Calculated properties

Q: What does RPBE give for SrRh2 (Fd-3m) (remark: without LO-TO splitting)?
A: The highest-frequency Γ mode without LO–TO splitting is 205 cm^-1.

Q: What does PBE+D3 give for hexagonal ordered AlSe₀.₅S₀.₅ (P-6m2) (remark: without LO-TO splitting)?
A: The highest-frequency Γ mode without LO–TO splitting is 482 cm^-1.

Task: estimate the PET-OMAD-S (machine-learned potential) result for stannite copper cadmium tin selenide (I-42m) (-0.8% biaxial strain parallel to (001)) (remark: without LO-TO splitting).
Answer: highest-frequency Γ mode without LO–TO splitting 223 cm^-1

Q: What does PET-OMAD-S (machine-learned potential) give for orthorhombic Ti₂TaHfSi₄ (Pmmm) (remark: without LO-TO splitting)?
A: The highest-frequency Γ mode without LO–TO splitting is 391 cm^-1.

Task: estimate the PBE result for lonsdaleite (carbon) (-2% biaxial strain parallel to (0001)) (remark: without LO-TO splitting).
Answer: highest-frequency Γ mode without LO–TO splitting 1366 cm^-1
When unstrained C (diamond, Fd-3m) is measured, the highest zone-centre phonon is 1332 cm⁻¹ (single crystal, T2g, Raman).

Task: estimate the PBEsol result for dhcp elemental silver (remark: without LO-TO splitting).
Answer: highest-frequency Γ mode without LO–TO splitting 178 cm^-1

Q: What does PBE give for Sr3CdF8 (Pm-3m) (on the lattice of Ca3CdF8) (remark: without LO-TO splitting)?
A: The highest-frequency Γ mode without LO–TO splitting is 415 cm^-1.

Q: What does MACE-MPA-0 (machine-learned potential) give for PtCoAl4 (I422) (remark: without LO-TO splitting)?
A: The highest-frequency Γ mode without LO–TO splitting is 325 cm^-1.

Q: What does LDA give for InTe (I4/mcm) (+2% biaxial strain in the (001) plane) (remark: without LO-TO splitting)?
A: The highest-frequency Γ mode without LO–TO splitting is 189 cm^-1.

Task: estimate the PET-OMat-S (machine-learned potential) result for trigonal In₆PAs₅ (P3m1) (remark: without LO-TO splitting).
Answer: highest-frequency Γ mode without LO–TO splitting 294 cm^-1

Q: What does LDA give for CuAu-ordered Al₀.₅Ga₀.₅N (P-4m2) (remark: without LO-TO splitting)?
A: The highest-frequency Γ mode without LO–TO splitting is 705 cm^-1.

Q: What does GFN1-xTB (tight binding) give for orthorhombic ordered GaAs₀.₇₅Sb₀.₂₅ (Amm2) (in the Ga₄P₃Sb lattice) (remark: without LO-TO splitting)?
A: The highest-frequency Γ mode without LO–TO splitting is 246 cm^-1.

Task: estimate the MACE-MPA-0+D3(BJ) (machine-learned potential) result for AlScHf2O7 (C2) (remark: without LO-TO splitting).
Answer: highest-frequency Γ mode without LO–TO splitting 802 cm^-1

Q: What does PBEsol give for tetragonal Co₂RhTa (P4/mmm) (remark: without LO-TO splitting)?
A: The highest-frequency Γ mode without LO–TO splitting is 259 cm^-1.

Task: estimate the AM05 result for a sheet of PbZnTe2 (+0.5% biaxial strain in its plane) (remark: without LO-TO splitting).
Answer: highest-frequency Γ mode without LO–TO splitting 203 cm^-1

Task: estimate the MACE-MPA-0+D3(BJ) (machine-learned potential) result for monoclinic ordered LuTa₀.₅Nb₀.₅O₄ (P2) (remark: without LO-TO splitting).
Answer: highest-frequency Γ mode without LO–TO splitting 785 cm^-1